Simulation summary

crystal  system  method  remark  ΔE_rem (minimum over sites found, any ligands supplied by the surface) [eV]
restructured surface of fluorine-containing amorphous SiO2 following exchange of 0.7 oxygen atoms per nm² for 2 F apiece  removal of one surface atom as SiF4(g), 1.45 nm² supercell  RPBE//r2SCAN+rVV10  not checked against measurements; an upper bound; one patch of a glass that a learned potential made  3.35
initially unpassivated platinum (111) surface with hydrogen adsorbed to an areal density of 5.0 atoms/nm²  removal of one surface atom as PtH(g), 0.80 nm² supercell  r2SCAN+rVV10  not checked against measurements; an upper bound; r2SCAN+rVV10's magnetism here may be an artefact  6.47
initially bare Si0.5Ge0.5(100), with buckled dimers (p(2×2)), after adsorbing 9.8 Br per nm²  removal of one surface atom as SiBr4(g), 1.23 nm² supercell  RPBE//r2SCAN+rVV10  not checked against measurements; a rebuilt layer, which a real surface needn't reach; an upper bound; one random arrangement of the alloy  -1.33
Cl/NiSi(010) (coverage 10.6 atoms nm⁻², clean starting surface, Pnma cell with b shortest)  removal of one surface atom as SiCl4(g), 1.13 nm² supercell  rev-vdW-DF2//r2SCAN+rVV10  not checked against measurements; a rebuilt layer, which a real surface needn't reach; an upper bound; the starting surface has a lower form  1.60
initially bare Ir(111), after adsorbing 3.9 Cl per nm²  removal of one surface atom as IrCl3(g), 0.76 nm² cell  rev-vdW-DF2//r2SCAN+rVV10  not checked against measurements; an upper bound  7.50
initially adsorbate-free anatase TiO2(101) with 1.7 × 10¹⁴ O atoms/cm² replaced, 2 Br for each O  removal of one surface atom as TiBr4(g), 1.16 nm² supercell  r2SCAN+rVV10  not checked against measurements; an upper bound  6.93
initially unpassivated NiAl(110) with hydrogen adsorbed to an areal density of 1.1 atoms/nm²  removal of one surface atom as Ni(g), 0.92 nm² supercell  r2SCAN+rVV10  not checked against measurements; an upper bound  5.79
initially unpassivated copper (100) surface with chlorine adsorbed to an areal density of 11.8 atoms/nm²  removal of one surface atom as CuCl2(g), 1.01 nm² supercell  RPBE//r2SCAN+rVV10  not checked against measurements; a rebuilt layer, which a real surface needn't reach; an upper bound  1.35
initially unpassivated nickel (110) surface with hydrogen adsorbed to an areal density of 23.6 atoms/nm²  removal of one surface atom as Ni(g), 0.68 nm² supercell  rev-vdW-DF2//r2SCAN+rVV10  not checked against measurements; an upper bound; its electronic state is in doubt  5.26
rutile-type SnO2(110) slab with 7.0 HCl per nm² adsorbed on its originally bare surface  removal of one surface atom as SnCl4(g), 1.29 nm² supercell  HSE06//r2SCAN+rVV10  not checked against measurements; a rebuilt layer, which a real surface needn't reach; an upper bound; sensitive to the slab's thickness  2.61
initially unpassivated aluminum (100) surface with fluorine adsorbed to an areal density of 9.4 atoms/nm²  removal of one surface atom as AlF3(g), 1.27 nm² supercell  RPBE//r2SCAN+rVV10  not checked against measurements; a rebuilt layer, which a real surface needn't reach; an upper bound  1.33
initially bare bixbyite Y2O3(111), after adsorbing 3.1 HF per nm²  removal of one surface atom as YF3(g), 1.94 nm² cell  rev-vdW-DF2//r2SCAN+rVV10  not checked against measurements; an upper bound  6.49
rearranged form of bare C54-TiSi2(001), after adsorbing 5.1 Cl per nm²  removal of one surface atom as TiCl(g), 1.57 nm² supercell  rev-vdW-DF2//r2SCAN+rVV10  not checked against measurements; a rebuilt layer, which a real surface needn't reach; an upper bound  6.14
AlN(10-10) (initially clean) + 6.5 HCl(ads) per nm²  removal of one surface atom as NH3(g), 0.93 nm² supercell  r2SCAN+rVV10  not checked against measurements; an upper bound  4.78
restructured pre-fluorinated m-HfO2(-111) carrying F, after O-to-F exchange of 2.3 O nm⁻² at 2 F per O removed  removal of one surface atom as HfF4(g), 1.31 nm² supercell  rev-vdW-DF2//r2SCAN+rVV10  not checked against measurements; a rebuilt layer, which a real surface needn't reach; an upper bound  2.33
Br-substituted m-ZrO2(-111), initially bare, with 6.8 O per nm² removed and 2 Br added for each  removal of one surface atom as ZrBr4(g), 1.33 nm² supercell  RPBE//r2SCAN+rVV10  not checked against measurements; a rebuilt layer, which a real surface needn't reach; an upper bound  -1.25
HF-treated amorphous InGaZnO4 (bare before treatment, 6.0 HF/nm² adsorbed)  removal of one surface atom as H2O(g), 1.16 nm² supercell  HSE06//r2SCAN+rVV10  not checked against measurements; a rebuilt layer, which a real surface needn't reach; an upper bound; one patch of a glass that a learned potential made  1.39
Si(111) with a full top-site H termination (one H per top Si atom) after adsorbing 3.5 HCl per nm²  removal of one surface atom as SiCl2(g), 1.15 nm² supercell  RPBE//r2SCAN+rVV10  not checked against measurements; a rebuilt layer, which a real surface needn't reach; an upper bound  1.00
initially bare Mo(110), after adsorbing 10.7 H per nm²  removal of one surface atom as Mo(g), 0.84 nm² cell  RPBE//r2SCAN+rVV10  not checked against measurements; an upper bound  6.99
clean p(2×2)-reconstructed Ge(100) surface with asymmetric (buckled) dimers after uptake of 6.3 Br atoms/nm²  removal of one surface atom as GeBr2(g), 1.28 nm² supercell  r2SCAN+rVV10  not checked against measurements; an upper bound  3.82
hydroxylated cubic bixbyite In2O3(111) (initial bridging OH density 3.4 nm⁻²) at an adsorbed HF coverage of 4.5 nm⁻²  removal of one surface atom as InF3(g), 1.78 nm² supercell  rev-vdW-DF2//r2SCAN+rVV10  not checked against measurements; a rebuilt layer, which a real surface needn't reach; an upper bound  5.00
restructured, hydroxylated h-La2O3(0001) surface bearing OH, after uptake of 6.7 HF molecules per nm²  removal of one surface atom as H2O(g), 1.20 nm² supercell  HSE06//r2SCAN+rVV10  not checked against measurements; a rebuilt layer, which a real surface needn't reach; an upper bound  1.02
rearranged form of amorphous Al2O3 with F, after adsorbing 1.8 HF per nm²  removal of one surface atom as H2O(g), 1.11 nm² cell  rev-vdW-DF2//r2SCAN+rVV10  not checked against measurements; a rebuilt layer, which a real surface needn't reach; an upper bound; one patch of a glass that a learned potential made  1.53
initially bare GaN(10-10), after adsorbing 9.1 HCl per nm²  removal of one surface atom as NH3(g), 0.99 nm² cell  r2SCAN+rVV10  not checked against measurements; a rebuilt layer, which a real surface needn't reach; an upper bound  0.89